Within LAK on r²SCAN geometries, a Ga atom (bonded to 4 O; 2.81 Å from the defect) at an O vacancy holding two H (charge 0; as two H on metals; the missing O was bonded to 2 In and 1 Ga; nearest metals In at 2.0 Å, Ga at 2.0 Å, In at 2.9 Å, Ga at 3.6 Å and Ga at 3.9 Å) in amorphous InGaZnO4 (remark: such values missed their lab check; a learned potential made the glass; includes a lasting rearrangement of the glass) is found to have a gallium-71 quadrupolar coupling C_Q of -8.4 MHz.

A Ga atom (bonded to 5 O; 3.45 Å from the defect) at an O vacancy holding two H (charge +2; as one H on metal and a hydroxyl; the missing O was bonded to 3 Ga; nearest metals Ga at 1.8 Å, Ga at 1.9 Å, Ga at 2.4 Å, Ga at 3.1 Å and Ga at 3.5 Å) in amorphous Ga2O3 was studied in HSE06 on r²SCAN geometries (remark: such values missed their lab check; a learned potential made the glass; the sign means little, as η is near 1), where its gallium-71 quadrupolar coupling C_Q equals -16.5 MHz.